## chlorine–argon neutral-atom pair in isolation, lowest state found, φ defined by V(r) = (Z_1Z_2e²/4πε_0r)φ(r)
scalar-relativistic r²SCAN results
remark: not checked against measurements
interatomic screening function at 1 Å separation: 0.0196
interatomic screening function at 1.1 Å separation: 0.0139
interatomic screening function at 1.2 Å separation: 0.0100
interatomic screening function at 1.3 Å separation: 0.00741
interatomic screening function at 1.4 Å separation: 0.00572
interatomic screening function at 1.5 Å separation: 0.00436

## molybdenum–hafnium neutral-atom pair in isolation, lowest state found, φ defined by V(r) = (Z_1Z_2e²/4πε_0r)φ(r)
scalar-relativistic r²SCAN results
remark: not checked against measurements; lacks spin-orbit coupling, which matters here
interatomic screening function at 1.1 Å separation: 0.00316
interatomic screening function at 1.2 Å separation: 0.00206
interatomic screening function at 1.3 Å separation: 0.00132
interatomic screening function at 1.4 Å separation: 0.000817
interatomic screening function at 1.5 Å separation: 0.000478
interatomic screening function at 1.6 Å separation: 0.000257

## boron–sodium neutral-atom pair in isolation, lowest state found, φ defined by V(r) = (Z_1Z_2e²/4πε_0r)φ(r)
scalar-relativistic r²SCAN results
remark: not checked against measurements
interatomic screening function at 0.25 Å separation: 0.279
interatomic screening function at 0.3 Å separation: 0.238
interatomic screening function at 0.35 Å separation: 0.201
interatomic screening function at 0.4 Å separation: 0.167
interatomic screening function at 0.45 Å separation: 0.138
interatomic screening function at 0.5 Å separation: 0.113

## silicon–lanthanum neutral-atom pair in isolation, lowest state found, φ defined by V(r) = (Z_1Z_2e²/4πε_0r)φ(r)
scalar-relativistic r²SCAN results
remark: not checked against measurements; r2SCAN's free La atom has a configuration that isn't the lowest in CCSD(T)
interatomic screening function at 1 Å separation: 0.0127
interatomic screening function at 1.1 Å separation: 0.00976
interatomic screening function at 1.2 Å separation: 0.00723
interatomic screening function at 1.3 Å separation: 0.00522
interatomic screening function at 1.4 Å separation: 0.00366
interatomic screening function at 1.5 Å separation: 0.00248

## potassium–vanadium neutral-atom pair in isolation, lowest state found, φ defined by V(r) = (Z_1Z_2e²/4πε_0r)φ(r)
scalar-relativistic r²SCAN results
remark: not checked against measurements; r2SCAN's free V atom has a configuration that isn't the lowest in CCSD(T)
interatomic screening function at 1.4 Å separation: 0.00356
interatomic screening function at 1.5 Å separation: 0.00254
interatomic screening function at 1.6 Å separation: 0.00180
interatomic screening function at 1.8 Å separation: 0.000921
interatomic screening function at 2 Å separation: 0.000478
interatomic screening function at 2.2 Å separation: 0.000233

## bromine–krypton neutral-atom pair in isolation, lowest state found, φ defined by V(r) = (Z_1Z_2e²/4πε_0r)φ(r)
scalar-relativistic r²SCAN results
remark: not checked against measurements
interatomic screening function at 2.2 Å separation: 0.000254
interatomic screening function at 2.4 Å separation: 0.000117
interatomic screening function at 2.6 Å separation: 4.55e-05
interatomic screening function at 2.8 Å separation: 1.12e-05
interatomic screening function at 3 Å separation: -3.66e-06

## an isolated pair of neutral Ti and Te atoms, lowest electronic state found, the interaction energy over the bare nuclei's repulsion
scalar-relativistic r²SCAN results
remark: not checked against measurements
interatomic screening function at 0.6 Å separation: 0.0386
interatomic screening function at 0.7 Å separation: 0.0264
interatomic screening function at 0.8 Å separation: 0.0189
interatomic screening function at 0.9 Å separation: 0.0141

## niobium–iridium neutral-atom pair in isolation, lowest state found, φ defined by V(r) = (Z_1Z_2e²/4πε_0r)φ(r)
scalar-relativistic r²SCAN results
remark: not checked against measurements
interatomic screening function at 0.35 Å separation: 0.0814
interatomic screening function at 0.4 Å separation: 0.0639
interatomic screening function at 0.45 Å separation: 0.0502
interatomic screening function at 0.5 Å separation: 0.0394
interatomic screening function at 0.6 Å separation: 0.0254
interatomic screening function at 0.7 Å separation: 0.0170

## oxygen–vanadium neutral-atom pair in isolation, lowest state found, φ defined by V(r) = (Z_1Z_2e²/4πε_0r)φ(r)
scalar-relativistic r²SCAN results
remark: not checked against measurements; r2SCAN's free V atom has a configuration that isn't the lowest in CCSD(T)
interatomic screening function at 0.7 Å separation: 0.0311
interatomic screening function at 0.8 Å separation: 0.0190
interatomic screening function at 0.9 Å separation: 0.0114
interatomic screening function at 1 Å separation: 0.00639
interatomic screening function at 1.1 Å separation: 0.00278
interatomic screening function at 1.2 Å separation: 0.000131

## magnesium–ruthenium neutral-atom pair in isolation, lowest state found, φ defined by V(r) = (Z_1Z_2e²/4πε_0r)φ(r)
scalar-relativistic r²SCAN results
remark: not checked against measurements
interatomic screening function at 1.1 Å separation: 0.00839
interatomic screening function at 1.2 Å separation: 0.00586
interatomic screening function at 1.3 Å separation: 0.00414
interatomic screening function at 1.4 Å separation: 0.00287
interatomic screening function at 1.5 Å separation: 0.00196
interatomic screening function at 1.6 Å separation: 0.00131

## calcium–gallium neutral-atom pair in isolation, lowest state found, φ defined by V(r) = (Z_1Z_2e²/4πε_0r)φ(r)
scalar-relativistic r²SCAN results
remark: not checked against measurements
interatomic screening function at 0.2 Å separation: 0.256
interatomic screening function at 0.25 Å separation: 0.195
interatomic screening function at 0.3 Å separation: 0.151
interatomic screening function at 0.35 Å separation: 0.120
interatomic screening function at 0.4 Å separation: 0.0979
interatomic screening function at 0.45 Å separation: 0.0806

## iron–cadmium neutral-atom pair in isolation, lowest state found, φ defined by V(r) = (Z_1Z_2e²/4πε_0r)φ(r)
scalar-relativistic r²SCAN results
remark: not checked against measurements
interatomic screening function at 0.7 Å separation: 0.0228
interatomic screening function at 0.8 Å separation: 0.0155
interatomic screening function at 0.9 Å separation: 0.0110
interatomic screening function at 1 Å separation: 0.00791
interatomic screening function at 1.1 Å separation: 0.00569
interatomic screening function at 1.2 Å separation: 0.00411